ZrPtSi2 [Pmn2_1, #31], (1 0 0) facet, 8.1-Å-thick slab by GGA-PBEsol => surface energy σ 1.39 J/m2